First-principles data

Si, S(Si)-V(Si) pair, charge +1, spin 1/2, about Cs symmetry, nucleus: Si with 3 Si at 2.34 Å, with the most spin; PBEsol on HSE06 geometries (remark: the isotropic part lacks core polarization); isotropic ²⁹Si hyperfine coupling a -224 MHz; axial ²⁹Si hyperfine coupling b (A∥ = a + 2b) -41.1 MHz
bare Ru(0001), band of the antisymmetric deformation of CH3 bonded to O (2 modes per cell) at the reacting site before the step OMe* + H* → MeOH (earlier: MeOH dissociates at a bond to H), 1.0 nm² cell; DFT (PBEsol) (remark: such values missed their lab check in r2SCAN+rVV10); harmonic wavenumber (intensity-weighted mean) 1399 cm-1
Ga-substituted SrTiO3 perovskite (2 Ga replacing Ti, 1 O vacancy, 8-f.u. cell), lowest-energy configuration found, zero stress, space group Pm, pseudocubic axes a ≤ b ≤ c, single-domain response at 0 K and constant strain; DFT (PBEsol) (remark: the same calculation in r2SCAN+rVV10 missed its lab check; the cell is polar, so this may be a frozen ferroelectric's response; its symmetry isn't settled; omits the quantum motion that keeps real SrTiO3 non-polar); permittivity between fields of ±1 MV/cm (along c) 183; polarization induced by 1 MV/cm (along c) 16.11 μC/cm²; energy density stored at 1 MV/cm (along c) 4.44 J/cm³
t-HfO2 (space group P42/nmc) co-doped with 12.5% La and 6.25% Ge on cation sites plus 3.12% compensating V_O per O site, zero pressure, one Hf26La4Ge2O62 SQS; r²SCAN+rVV10 (remark: not checked against measurements; the tetragonal cell is distorted, and is tetragonal only on average); shortest edge of the pseudocubic cell 5.132 Å; middle edge of the pseudocubic cell 5.144 Å; longest edge of the pseudocubic cell 5.180 Å
gaseous Bi(SH)⁺, doublet, cation of: (sulfanyl)bismuth; ωB97X-D3(BJ); zero-point energy 0.236 eV
bond scission of adsorbed SiFCH3 that gives CH3* and SiF* on the Si-terminated (110) surface of Mo3Si; harmonic transition-state theory on rev-vdW-DF2 (remark: this method missed its lab check on barriers); log10 of the forward rate constant in s⁻¹ (200 °C) 1.8; log10 of the forward rate constant in s⁻¹ (300 °C) 3.6; log10 of the forward rate constant in s⁻¹ (400 °C) 4.9; log10 of the backward rate constant in s⁻¹ (300 °C, per site at unit coverages) 4.4
reactant-side complex (gas-phase insertion, WOF4 + SiCl2 → WO(SiCl2F)F3), spin multiplicity 1; ωB97X-D3(BJ); entropy at 298 K and 1 bar relative to the separated reactants -159.2 J/(mol K); W-Cl distance (additional bond between the two reactants) 2.66 Å; W-Cl Mayer bond order (additional bond between the two reactants) 0.39; total Hirshfeld charge on the first reactant's atoms 0.02 e
gas-phase dissociative electron attachment e⁻ + GeMe3I → GeMe2I⁻ + CH3; PBE0-D3(BJ)//ωB97X-D3(BJ) (remark: not checked against measurements); thermochemical threshold energy at 0 K 1.13 eV